The B(Si)-Na(i) associate in α-quartz SiO2 (P3221, trigonal) (charge -1, spin 1/2, about C1 symmetry, nucleus: O with 2 Si at 1.60 to 1.75 Å and 1 Na at 2.23 Å, 1.75 Å from the atom with the most spin) was studied in r2SCAN on HSE06 geometries (remark: this charge is never the stable one), where its ¹⁷O nuclear quadrupole coupling e²Qq/h equals -4.51 MHz and its spin density integrated over the atom's Voronoi cell equals 0.127 electrons.
Within hybrid DFT (HSE06), the Ta(Al) defect in sapphire (Al2O3) (net magnetization 1 μB (q = -3), 0 μB (q = -4), metastable geometry for q = -4) (remark: one charge is never the lowest (negative U); such energies were too low in their lab check) is found to have an E_abs for electron photoemission to the conduction band from q = -4 (vertical) of 1.25 eV and a vertical photoluminescence energy for hole capture at charge -4 of 6.87 eV.
Within hybrid DFT (HSE06), the Co(Si) defect in Si2N2O (Cmc21, orthorhombic) (charge +1, spin 3, about C1 symmetry, nucleus: Co with 1 O at 1.74 Å and 3 N at 1.80 to 1.91 Å, part of the defect and with the most spin) (remark: transition-metal guests' couplings missed their lab check; the orbital term is left out, and may be large) is found to have an isotropic hyperfine coupling constant of ⁵⁹Co of -103 MHz and an axial hyperfine interaction constant b for Co-59 (A∥ = a + 2b) of 17.0 MHz.
(0001)-oriented wurtzite Zn0.67Mg0.33O between short-circuited vanadium-terminated VN(111) electrodes (8 cation layers thick, ordered alloy with zigzag minority-cation chains, rock-salt VN strained to match the film, single domain) was studied in r2SCAN+rVV10 (remark: not checked against measurements; an electrode reconstructed; an interface reacted), where its out-of-plane strain εzz in the middle of the film (vs. bulk at the same in-plane lattice constants) equals 0.5 %.
Within r2SCAN+rVV10, a bilayer of WSSe (Se-W-S from the bottom) on WSSe (S-W-Se from the bottom) with its upper layer shifted 5/12 of the cell's long diagonal from AbA AbA stacking (at +2% biaxial strain, sites lettered from the bottom, anions in capitals, AbA BcB is at 1/3) (remark: not checked against measurements) is found to have a ΔE_tot w.r.t. AbA BcB stacking of 7.92 meV per unit cell, an interlayer distance between facing atomic planes of 3.361 Å and an out-of-plane potential difference (top minus bottom, in vacuum) of -27.0 mV.
Within HSE06-D3(BJ)//r2SCAN+rVV10, the reaction SnH3* + H* → SnH2* + H2(g) (elimination from an adsorbed fragment; the group's H leaves with the other site's H) at two bonded surface atoms (Ge-SnH3 and Ge-H) on otherwise hydrogen-covered (110) surface of silicon (1.25 nm² surface cell) (remark: not checked against measurements; the path's product lies well above the lowest) is found to have a reverse barrier from the adsorbed products of 0.19 eV.
La migration by the vacancy mechanism in NiSi2 (Fm-3m) (on Si's site, paired with a vacancy of Si) was studied in DFT (r2SCAN) (remark: not checked against measurements), where its solute–vacancy binding energy (positive = attractive) equals 3.14 eV.
Within hybrid DFT (HSE06), Y on Zr's site in HfZrO4 (P-1) (an ordered alloy) (remark: the host's gap may be too narrow; not checked against measurements) is found to have a trap level Et − Ev (-/+) of 0.87 eV and a trap depth Ec − Et (-/+) of 4.58 eV.